When Ni9ScY2 (R-3m, No. 166) (under 3 GPa) is calculated with GGA-PBEsol, the computed VBM–CBM gap is 0.00 eV.